DFT results

We ran DFT (r2SCAN) on monoclinic SrAg2SnO4 (#15) and found that its net magnetic moment is 0.0 μB per atom.
When cubic GaGe14As (#216) is calculated with DFT (r2SCAN), the net magnetic moment is 0.0 μB per atom.
When orthorhombic TiCO3 (#65) is calculated with r2SCAN+U+rVV10, the net magnetic moment is 0.0 μB per atom.
When monoclinic Hf2NbO6 (#14) is calculated with DFT (r2SCAN), the net magnetic moment is 0.0 μB per atom.
When AlO(NO3) (P63/m) is calculated with DFT (r2SCAN), the net magnetic moment is 0.0 μB per atom.
We ran DFT (r2SCAN) on monoclinic Cr3Co6NiH10 (#12) and found that its net magnetic moment is 0.0 μB per atom.
We ran SCAN on orthorhombic YCuO3 (#62) and found that its net magnetic moment is 0.0 μB per atom.
When cubic RhPdCu2 (#225) is calculated with DFT (r2SCAN), the net magnetic moment is 0.3 μB per atom.
We ran DFT (r2SCAN) on trigonal Ca3MnGe4As2 (#164) and found that its net magnetic moment is 0.0 μB per atom.
When orthorhombic AgTaSb2S6 (#60) is calculated with r2SCAN+rVV10, the net magnetic moment is 0.0 μB per atom.
When orthorhombic Sc2Ge5 (#59) is calculated with DFT (r2SCAN), the net magnetic moment is 0.0 μB per atom.
We ran DFT (r2SCAN) on monoclinic CrHf31N16 (#6) and found that its net magnetic moment is 0.0 μB per atom.
When tetragonal SrZnTe2 (#113) is calculated with DFT (r2SCAN), the net magnetic moment is 0.0 μB per atom.
When orthorhombic PdPt2Au (#51) is calculated with DFT (r2SCAN) (remark: the magnetic order is undecided), the net magnetic moment is 0.1 μB per atom.
When rhombohedral Cu2ZnGe2 (#166) is calculated with DFT (r2SCAN), the net magnetic moment is 0.0 μB per atom.
We ran DFT (r2SCAN) on Al2Ge3N4 (P21) and found that its net magnetic moment is 0.0 μB per atom.
We ran r2SCAN+U on orthorhombic Li3MgNiCrMo2O8 (#21) and found that its net magnetic moment is 0.0 μB per atom.
We ran DFT (r2SCAN) on orthorhombic HfZnSi2 (#51) and found that its net magnetic moment is 0.0 μB per atom.
When hexagonal SrVO3 (#194) is calculated with DFT (r2SCAN) (remark: the magnetic order is undecided), the net magnetic moment is 0.0 μB per atom.
We ran DFT (r2SCAN) on orthorhombic Mn2Ga6P (#17) and found that its net magnetic moment is 0.0 μB per atom.
We ran r2SCAN+rVV10 on monoclinic Pt9SiP20 (#14) and found that its net magnetic moment is 0.0 μB per atom.
We ran DFT (r2SCAN) on tetragonal Tl2BaGeTe4 (#121) and found that its net magnetic moment is 0.0 μB per atom.
We ran DFT (r2SCAN) on tetragonal Fe2NiCu (#123) and found that its net magnetic moment is 1.6 μB per atom.
We ran r2SCAN+U on monoclinic In2MoO5 (#15) and found that its net magnetic moment is 0.0 μB per atom.